First-principles data

w-AlN, H–Ti defect pair (H_i–Ti_Al), charge -1, spin 1/2, about Cs symmetry, nucleus: N with 3 Al at 1.85 to 1.86 Å and 1 Ti at 2.13 Å, 2.13 Å from the atom with the most spin by HSE06 -> ¹⁴N A-tensor eigenvalue of smallest magnitude -0.32 MHz, ¹⁴N HFC principal value Aii (second largest in magnitude) -2.83 MHz, largest-magnitude principal value of the ¹⁴N hyperfine tensor -3.51 MHz, core-polarization contribution to the ¹⁴N isotropic hyperfine coupling constant -0.36 MHz